Compound; Space group; Case; Method; Remark; Result
ZnCd4SSe4; #44; -; hybrid DFT (HSE06); -; calculated minimum direct energy gap 1.658 eV
Au2CuPSe4; #82; -; DFT-PBEsol; -; volume per atom 22.5 Å^3/atom
LuZr2N3; #139; -; DFT (r2SCAN); -; volume per atom 12.4 Å^3/atom
InGa3Sb2As2; Pmm2; -; DFT-PBEsol; -; volume per atom 26.9 Å^3/atom
MoCu2Al; P2/m; on the lattice of TiCu2Al; hybrid DFT (HSE06); doubtful; mean carrier speed at the Fermi energy 4.283 10⁵ m/s
Mn2Fe4Al3Sn3; Imm2; -; MACE-MPA-0 (machine-learned potential); -; volume per atom 16.9 Å^3/atom
CaPbO2S; #99; -; hybrid DFT (HSE06); doubtful; calculated minimum direct energy gap 0.457 eV
MgYNO; #26; -; DD-RSH-CAM; -; calculated minimum direct energy gap 3.208 eV